Computed values

crystal, case, theory, remark, BDE(0 K) [eV]
gas-phase dissociation SiH(NHtBu) → SiH + NHtBu, -, B2GP-PLYP-D3(BJ)//ωB97X-D3(BJ), not checked against measurements, 4.32
the gas-phase dissociation SH(OMe) → SH + OCH3, -, B2GP-PLYP-D3(BJ)//ωB97X-D3(BJ), not checked against measurements, 2.46
splitting of a free ZrF3(NH2) molecule into neutral ZrF2(NH2) and F fragments, -, B2GP-PLYP-D3(BJ)//ωB97X-D3(BJ), not checked against measurements, 6.67
splitting of a free BCl(OH)2 molecule into neutral B(OH)2 and Cl fragments, -, CCSD(T)//ωB97X-D3(BJ), not checked against measurements, 5.19
the gas-phase dissociation Ru(chd) → Ru + chd, "chd: 1,3-cyclohexadiene", PBE0-D3(BJ)//ωB97X-D3(BJ), not checked against measurements; an atom's spin-orbit lowering may be too small, 2.24
gas-phase dissociation BCl2(NMe2) → BCl2 + NMe2, -, B2GP-PLYP-D3(BJ)//ωB97X-D3(BJ), not checked against measurements, 5.34
the gas-phase dissociation SF2 → SF + F, -, B2GP-PLYP-D3(BJ)//ωB97X-D3(BJ), not checked against measurements, 3.70
the gas-phase dissociation GaCl(AsH3) → GaCl + AsH3, -, PBE0-D3(BJ)//ωB97X-D3(BJ), not checked against measurements, 0.15